Simulation summary

a BaIr2As2(100) slab (space group I4/mmm) (d_slab = 8.1 Å) was studied in MS-PBEl (remark: doubtful: it includes the strain energy of another functional's geometry), where its surface energy σ equals 0.79 J m-2.
Within HISS, the (001) surface of SrIr4Ga2Ge4 (space group I-42m) (8.9 Å film) (remark: doubtful: it includes the strain energy of another functional's geometry) is found to have a surface energy σ of 2.01 J m-2.
Within hybrid DFT (HSE06), Sc4CS3 (space group Cmmm) is found to have an atomic volume of 16.4 Å3/atom.
Within PET-MAD-S 1.6 (machine-learned potential), MgSc4Zr (space group P4/mmm) is found to have a polycrystalline shear modulus in the Voigt-Reuss-Hill approximation of 22.45 GPa, an E_Hill of 58.26 GPa, a C11 of 85.49 GPa, a C12 of 15.04 GPa, a C13 of 41.15 GPa and a C33 of 66.29 GPa.
Within HSE06+D3, a neutral Te vacancy (3-fold site) in Sb4SSe3Te2 (space group Cm) (30-atom cell) (remark: doubtful: the cells may differ in a second way, such as a distortion that only some of them made, so their differences needn't come from the stated change) is found to have a computed maximum gap around the Fermi energy of 0.652 eV and a computed gap between the highest occupied and lowest unoccupied levels of 0.652 eV.
Within DFT-PBEsol, ordered Ru2Si0.75Ge0.25 (space group Pm) is found to have a density of states within about 0.4 eV of the Fermi energy of 0.804 states/eV per atom and a mixing enthalpy with respect to Pnma Ru2Si and Pnma Ru2Ge of 3.735 meV atom⁻¹.
Ta5Pd (space group Cmmm) was studied in DFT-PBEsol, where its density of states within about 0.2 eV of the Fermi energy equals 0.866 states/eV per atom.
Ca3MgO8 (space group R-3) was studied in DFT-PBEsol (remark: doubtful), where its conduction-band effective mass equals 3.05 m_0.